Crystal, Symmetry, Method, Lattice thermal conductivity along the most conductive direction at 300 K from the Boltzmann transport equation with HSE06 [W/mK]
tetragonal SnGe2Si, I-42d, HSE06, 31.46